We ran r2SCAN+rVV10 on CoNiMgCuSe$_{4}$ (space group P2$_{1}$/m, monoclinic) and found that its average volume per atom is 19.0 Å3/atom.

We ran r2SCAN+rVV10 on Sc$_{2}$SbTe$_{5}$ (space group Pm, monoclinic) and found that its average volume per atom is 31.2 Å3/atom.

When Li2NiMn(PO4)2 (space group P21/m) is calculated with r2SCAN+U, the average volume per atom is 10.3 Å3/atom.

We ran hybrid DFT (HSE06) on TiAlCo$_{3}$O$_{8}$ (space group R-3m, rhombohedral) and found that its average volume per atom is 9.3 Å3/atom.